Computed values

Calculations on LiYS2 (lithium yttrium sulfide) (I4_1/amd) (ε_biax = -0.8% in the (001) plane) with DFT-PBEsol (remark: without LO-TO splitting) yield a top optical phonon of 308 cm-1.

Calculations on POFCl2 (P21/c) (at 2 GPa) with r²SCAN+D3(BJ) yield a longest distance from P to its first shell of neighbours of 1.535 Å and a change in volume of -12.37 %.

With DFT-PBEsol, we obtain for the La-Ir-Pd compound La2Ir2Pd (C2/m) a density of states within about 0.4 eV of the Fermi level of 0.590 states/eV per atom and a highest zone-centre vibration of the computed cell of 199.2 cm⁻¹.

Calculations on the Sc-Co-Ni compound Sc5Co4Ni (P4/mmm) (+2.4% [100] uniaxial strain) with HISS yield a volume of 17.1 Å³/atom.